Simulation summary

monoclinic HfO2 (space group P21/c, no. 14), Al replacing Hf neighboring Y replacing Hf (AlHf–YHf) | HSE06 (remark: the host may rearrange around Al_Hf–Y_Hf(0); the host may rearrange around Al_Hf(+1)) | binding energy (> 0 is attractive) for Al_Hf^+ + Y_Hf^- -> (Al_Hf-Y_Hf)^0: 1.70 eV